Relaxed structures from a DFT study of N at the Σ9 (114)[1-10] symmetric tilt grain boundary in fcc Cu

They can include metastable forms and reference structures, such as a clean host or a free molecule. Learned potentials proposed many of the starting structures, and made any amorphous part.

A bicrystal and its third vector (Cu216N), relaxed in r2SCAN:
217
Lattice="10.1135 0 0 5.0567 10.727 0.0021 0 0.0044 22.9911" pbc="T T T"
Cu 5.69 7.986 0.04
Cu 8.219 7.987 0.035
Cu 10.746 7.988 0.035
Cu 13.274 7.987 0.035
Cu 3.159 4.638 0.597
Cu 5.69 4.638 0.6
Cu 8.22 4.638 0.597
Cu 10.746 4.638 0.599
Cu 0.633 0.582 1.02
Cu 3.16 0.583 1.017
Cu 5.69 0.586 1.016
Cu 8.219 0.583 1.017
Cu 4.424 6.595 1.575
Cu 6.955 6.595 1.575
Cu 9.482 6.598 1.575
Cu 12.01 6.598 1.575
Cu 4.425 9.211 2.005
Cu 6.954 9.211 2.005
Cu 9.482 9.215 2.002
Cu 12.01 9.215 2.002
Cu 3.164 2.747 2.142
Cu 5.69 2.749 2.143
Cu 8.215 2.747 2.142
Cu 10.746 2.745 2.144
Cu 3.163 5.031 3.015
Cu 5.69 5.034 3.02
Cu 8.217 5.031 3.016
Cu 10.746 5.032 3.017
Cu 1.899 0.839 3.158
Cu 4.426 0.84 3.157
Cu 6.953 0.84 3.157
Cu 9.481 0.839 3.158
Cu 5.69 7.463 3.56
Cu 8.217 7.465 3.562
Cu 10.746 7.467 3.559
Cu 13.276 7.465 3.562
Cu 1.899 3.261 4.217
Cu 4.428 3.264 4.221
Cu 6.952 3.264 4.221
Cu 9.481 3.261 4.217
Cu 5.69 9.761 4.284
Cu 8.219 9.762 4.289
Cu 10.747 9.764 4.29
Cu 13.274 9.762 4.289
Cu 4.424 5.73 5.034
Cu 6.955 5.73 5.034
Cu 9.479 5.73 5.026
Cu 12.014 5.73 5.026
Cu 3.163 1.415 5.243
Cu 5.69 1.415 5.246
Cu 8.217 1.415 5.243
Cu 10.747 1.41 5.24
Cu 4.429 8.041 5.72
Cu 6.951 8.041 5.72
Cu 9.48 8.044 5.718
Cu 12.013 8.044 5.718
Cu 3.163 3.957 6.241
Cu 5.69 3.96 6.25
Cu 8.217 3.957 6.241
Cu 10.747 3.953 6.234
Cu 6.955 10.353 6.422
Cu 9.48 10.361 6.428
Cu 12.013 10.361 6.428
Cu 14.539 10.353 6.422
Cu 10.747 6.319 7.144
Cu 3.167 6.325 7.175
Cu 5.69 6.323 7.174
Cu 8.213 6.325 7.175
Cu 1.896 2.102 7.26
Cu 4.425 2.112 7.27
Cu 6.955 2.112 7.27
Cu 9.484 2.102 7.26
Cu 5.69 8.62 7.878
Cu 8.209 8.627 7.879
Cu 10.747 8.642 7.859
Cu 13.285 8.627 7.879
Cu 4.427 4.528 8.344
Cu 6.954 4.528 8.344
Cu 9.48 4.506 8.327
Cu 12.014 4.506 8.327
Cu 0.633 0.315 8.44
Cu 3.153 0.334 8.443
Cu 5.69 0.339 8.443
Cu 8.227 0.334 8.443
Cu 10.747 2.58 9.349
Cu 3.161 2.602 9.357
Cu 5.69 2.609 9.365
Cu 8.219 2.602 9.357
Cu 9.419 6.918 9.359
Cu 12.075 6.918 9.359
Cu 4.44 6.88 9.489
Cu 6.94 6.88 9.489
Cu 6.952 9.474 9.874
Cu 9.472 9.5 9.867
Cu 12.022 9.5 9.867
Cu 14.542 9.474 9.874
Cu 3.194 4.74 10.5
Cu 8.186 4.74 10.5
Cu 10.747 4.651 10.523
Cu 5.69 4.769 10.499
N 10.747 6.587 10.748
Cu 0.634 0.682 10.873
Cu 3.157 0.687 10.875
Cu 5.69 0.68 10.88
Cu 8.224 0.687 10.875
Cu 5.69 8.155 11.477
Cu 8.194 8.198 11.506
Cu 13.3 8.198 11.506
Cu 1.9 2.688 11.559
Cu 4.427 2.694 11.558
Cu 6.954 2.694 11.558
Cu 9.481 2.688 11.559
Cu 10.747 8.326 11.59
Cu 4.435 6.125 12.095
Cu 6.946 6.125 12.095
Cu 9.432 6.11 12.129
Cu 12.063 6.11 12.129
Cu 6.95 10.194 12.555
Cu 9.473 10.224 12.576
Cu 12.021 10.224 12.576
Cu 14.544 10.194 12.555
Cu 3.165 4.141 13.075
Cu 5.69 4.139 13.07
Cu 8.216 4.141 13.075
Cu 10.747 4.115 13.103
Cu 3.161 1.546 13.546
Cu 8.22 1.546 13.546
Cu 10.747 1.531 13.546
Cu 5.69 1.56 13.554
Cu 4.432 8.007 13.665
Cu 6.949 8.007 13.665
Cu 9.464 8.017 13.698
Cu 12.03 8.017 13.698
Cu 4.427 5.713 14.517
Cu 6.953 5.713 14.517
Cu 9.476 5.707 14.536
Cu 12.018 5.707 14.536
Cu 5.69 9.912 14.689
Cu 8.208 9.918 14.694
Cu 10.747 9.914 14.689
Cu 13.286 9.918 14.694
Cu 1.901 3.28 15.089
Cu 4.426 3.288 15.087
Cu 6.955 3.288 15.087
Cu 9.479 3.28 15.089
Cu 5.69 7.478 15.738
Cu 8.211 7.475 15.749
Cu 10.747 7.477 15.746
Cu 13.283 7.475 15.75
Cu 1.894 0.987 15.829
Cu 4.426 0.99 15.82
Cu 6.954 0.99 15.82
Cu 9.486 0.987 15.829
Cu 5.69 5.013 16.544
Cu 10.747 5.008 16.547
Cu 3.169 5.009 16.552
Cu 8.212 5.009 16.552
Cu 4.428 9.332 16.768
Cu 6.952 9.332 16.768
Cu 9.481 9.332 16.762
Cu 12.013 9.332 16.762
Cu 3.16 2.699 17.257
Cu 5.69 2.701 17.258
Cu 8.22 2.699 17.257
Cu 10.747 2.699 17.26
Cu 4.429 6.781 17.763
Cu 6.951 6.781 17.763
Cu 9.482 6.78 17.759
Cu 12.012 6.78 17.759
Cu 0.633 0.387 17.965
Cu 3.162 0.387 17.96
Cu 5.69 0.385 17.956
Cu 8.217 0.387 17.96
Cu 4.428 4.41 18.696
Cu 6.952 4.41 18.696
Cu 9.481 4.409 18.693
Cu 12.012 4.409 18.693
Cu 5.69 8.634 18.781
Cu 8.218 8.633 18.777
Cu 10.747 8.634 18.773
Cu 13.275 8.633 18.777
Cu 1.896 2.117 19.429
Cu 4.424 2.116 19.424
Cu 6.955 2.116 19.424
Cu 9.484 2.116 19.429
Cu 3.162 6.207 19.841
Cu 5.69 6.206 19.846
Cu 8.218 6.207 19.841
Cu 10.747 6.206 19.839
Cu 6.956 10.406 19.972
Cu 9.484 10.406 19.971
Cu 12.009 10.406 19.971
Cu 14.537 10.406 19.973
Cu 9.483 8.12 20.847
Cu 12.01 8.12 20.847
Cu 4.425 8.119 20.852
Cu 6.954 8.119 20.852
Cu 3.16 3.859 20.986
Cu 5.69 3.858 20.985
Cu 8.219 3.859 20.986
Cu 10.746 3.86 20.986
Cu 0.633 1.24 21.417
Cu 3.162 1.243 21.413
Cu 5.69 1.245 21.411
Cu 8.218 1.243 21.413
Cu 4.425 5.956 21.979
Cu 6.955 5.956 21.979
Cu 9.483 5.957 21.976
Cu 12.01 5.957 21.976
Cu 6.954 10.01 22.394
Cu 9.483 10.013 22.391
Cu 12.01 10.013 22.391
Cu 14.539 10.01 22.394
Cu 1.897 2.63 22.955
Cu 4.426 2.632 22.952
Cu 6.954 2.632 22.952
Cu 9.483 2.63 22.955

A bicrystal and its third vector (Cu54N), relaxed in r2SCAN:
55
Lattice="2.5284 0 0 0 10.727 0.0144 0 0.0309 23.2166" pbc="T T T"
Cu 0.633 8.007 0.023
Cu 0.633 4.647 0.583
Cu 0.633 0.589 1.035
Cu 1.897 6.608 1.556
Cu 1.897 9.223 2.002
Cu 0.633 2.763 2.145
Cu 0.633 5.046 3.004
Cu 1.897 0.864 3.182
Cu 0.633 7.473 3.545
Cu 1.897 3.276 4.224
Cu 0.633 9.777 4.289
Cu 1.897 5.719 5.024
Cu 0.633 1.441 5.285
Cu 1.897 8.04 5.689
Cu 0.633 3.946 6.268
Cu 1.897 10.366 6.43
Cu 0.633 6.293 7.153
Cu 1.897 2.112 7.338
Cu 0.633 8.63 7.819
Cu 1.897 4.461 8.397
Cu 0.633 0.324 8.468
Cu 1.897 6.904 9.318
Cu 0.633 2.552 9.485
Cu 1.897 9.457 9.84
Cu 0.633 4.653 10.651
N 0.633 6.665 10.815
Cu 0.633 0.571 10.943
Cu 1.897 2.597 11.715
Cu 0.633 8.437 11.713
Cu 1.897 6.141 12.303
Cu 1.898 10.348 12.796
Cu 0.633 4.125 13.239
Cu 0.633 1.623 13.789
Cu 1.898 8.085 13.868
Cu 1.897 5.746 14.697
Cu 0.633 9.971 14.903
Cu 1.897 3.346 15.295
Cu 0.633 7.521 15.928
Cu 1.898 1.044 16.038
Cu 0.633 5.074 16.745
Cu 1.898 9.375 16.972
Cu 0.633 2.763 17.465
Cu 1.897 6.846 17.959
Cu 0.633 0.442 18.167
Cu 1.897 4.478 18.903
Cu 0.633 8.696 18.993
Cu 1.898 2.182 19.634
Cu 0.633 6.278 20.049
Cu 1.898 10.475 20.188
Cu 1.898 8.192 21.068
Cu 0.633 3.922 21.198
Cu 0.633 1.317 21.629
Cu 1.898 6.022 22.186
Cu 1.897 10.09 22.614
Cu 1.897 2.688 23.185
